Computed values

DFT (PBEsol) predicts that HfAu4Ga [#65] has a polycrystalline longitudinal sound velocity of 3.448 km/s, a transverse wave speed cT in a polycrystalline solid of 1.338 km/s and an elastic Debye temperature θD of 174.7 K.

DFT (PBEsol) gives LiPd2Cu9 [P-3m1] a polycrystalline longitudinal sound velocity of 4.953 km/s, a transverse wave speed cT in a polycrystalline solid of 2.433 km/s and an elastic Debye temperature θD of 355.3 K.

DFT (PBEsol) predicts that GaAl4As5 [I-4] has a polycrystalline longitudinal sound velocity of 5.580 km/s, a transverse wave speed cT in a polycrystalline solid of 3.160 km/s and an elastic Debye temperature θD of 368.9 K.

DFT (r2SCAN) gives Sc4Pd3PtBi4 [#215] a polycrystalline longitudinal sound velocity of 4.070 km/s, a transverse wave speed cT in a polycrystalline solid of 2.125 km/s and an elastic Debye temperature θD of 250.3 K.

DFT (PBEsol) gives Sc6CoRu3Ni2 [#107] a polycrystalline longitudinal sound velocity of 5.783 km/s, a transverse wave speed cT in a polycrystalline solid of 3.106 km/s and an elastic Debye temperature θD of 414.4 K.

DFT (PBEsol) predicts that Sr4PdPt3As4 [#5] has a polycrystalline longitudinal sound velocity of 4.026 km/s, a transverse wave speed cT in a polycrystalline solid of 2.101 km/s and an elastic Debye temperature θD of 247.3 K.

SevenNet-0 (machine-learned potential) predicts that Ti2NbAu [#225] has a polycrystalline longitudinal sound velocity of 4.095 km/s, a transverse wave speed cT in a polycrystalline solid of 0.624 km/s and an elastic Debye temperature θD of 82.40 K.

DFT (PBEsol) predicts that Ag2MnZrSe4 [#42] has a polycrystalline longitudinal sound velocity of 3.442 km/s, a transverse wave speed cT in a polycrystalline solid of 1.117 km/s and an elastic Debye temperature θD of 128.2 K.